Simulation summary

Within hybrid DFT (HSE06), an N vacancy near the interface of SiO2 on Si3N4 (model 2) (4.9 Å into the amorphous Si3N4 from interface 2, at a site bonded to 3 Si) (remark: one site in one model; a metastable level; the glass itself may hold the carrier; not converged with the cell's size; this method missed its lab check; includes rebonding) is found to have an ε<sub>vert</sub>(-2→-1) − E<sub>VBM</sub>(a-Si<sub>3</sub>N<sub>4</sub>) of 2.13 eV, an E<sub>rel</sub> (q: -2 → -1, after the vertical transition) of 2.01 eV and a total mass-weighted displacement, -1/-2 of 9.9 amu^½ Å.